DFT results

Task: estimate the RPBE//r2SCAN+rVV10 result for the etch step (*Si)2(*SiF)CF + HF(g) → (*Si)(*SiF)CHF + *SiF (HF breaking the C-Si back bond; C in place of the reacting Si atom) on Si(100)-(2×1), with one F on each dimer atom (1.18 nm² cell) (remark: not checked against measurements).
Answer: energy of adsorption before reaction (negative = favourable) 0.01 eV and ΔE_rxn from isolated reactants to product -0.32 eV

Q: What does ωB97M-V//r2SCAN+rVV10 with a CCSD(T) cluster correction give for the reaction H2O(g) → OH* + H* (dissociative adsorption; OH goes to the Si atom and H to the Ge atom) at the two atoms of one dimer (bare Si and bare Ge) on otherwise H-covered Si(001)-2×1 (2.36 nm² cell) (remark: not checked against measurements)?
A: The ΔE_ads before reaction (negative if bound) is -0.76 eV and the energy of reaction, from isolated reactants to product is -2.43 eV.

Task: estimate the r2SCAN+rVV10 result for the etch step (*O)2HfF2 + H2O(g) → (*O)HfF2(OH) + *OH (H2O breaking the Hf-O back bond; once the site has reacted with 1 HF; Hf in place of the reacting Si atom; the site also has a dative bond to *OH) on α-cristobalite SiO2(101) with 4.9 single silanols per nm² (1.63 nm² cell) (remark: not checked against measurements).
Answer: energy of adsorption before reaction (negative = favourable) -1.05 eV and ΔE_rxn from isolated reactants to product -0.12 eV

Q: What does HSE06-D3(BJ)//r2SCAN+rVV10 with a ωB97M-V cluster correction give for the reaction GeH4(g) + Cl* → H* + GeH3Cl(g) (exchange with a surface group; the two bonds swap partners) at a surface Ge atom on chlorine-passivated germanium (111) surface (1.25 nm² supercell) (remark: not checked against measurements)?
A: The ΔE_ads before reaction (negative if bound) is -0.18 eV, the reaction energy from separated reactants to separated products is 0.01 eV, the reaction energy to the adsorbed product state, referenced to the separated reactants, before desorption is -0.31 eV and the ΔE_des of the gaseous product is 0.31 eV.

Q: What does r2SCAN+rVV10 give for the reaction O-Hf(NEt2)3* + H2O → O-Hf(NEt2)2(OH)* + HNEt2 (co-reactant's ligand exchange; following O-H* + Hf(NEt2)4 → O-Hf(NEt2)3* + HNEt2; the grafted Hf is bonded to two O of the surface) on m-HfO₂(-111) surface with mixed hydroxylation, 2.3 bridging and 2.3 terminal OH per nm² (1.31 nm² supercell) (remark: not checked against measurements)?
A: The ΔE_ads before reaction (negative if bound) is -1.32 eV, the reaction energy from separated reactants to separated products is -1.17 eV and the reaction energy to the adsorbed product state, referenced to the separated reactants, before desorption is -0.41 eV.

Task: estimate the ωB97M-V//r2SCAN+rVV10 result for the reaction H(g) + Cl* → HCl(g) (abstraction by a radical) at a surface C atom on 4H-SiC(000-1) with H on all other sites (H* on an C next to the site, 0.98 nm² cell) (remark: not checked against measurements).
Answer: ΔE_ads before reaction (negative if bound) 0.05 eV, reaction energy from separated reactants to separated products -0.74 eV, reaction energy to the adsorbed product state, referenced to the separated reactants, before desorption -0.93 eV and ΔE_des of the gaseous product 0.20 eV

Task: estimate the HSE06-D3(BJ)//r2SCAN+rVV10 result for the reaction O-SiMe3* + H2O → O-H* + SiMe3(OH) (inhibitor's displacement; following O-H* + SiMe3(NMe2) → O-SiMe3* + HNMe2; the grafted Si is bonded to one O of the surface) on α-Al₂O₃(0001), hydroxylated, 15.3 bridging OH groups/nm² (1.37 nm² supercell) (remark: not checked against measurements).
Answer: ΔE_ads before reaction (negative if bound) -0.63 eV and reaction energy for the lowest-energy site found, between separated reactants and separated products 0.22 eV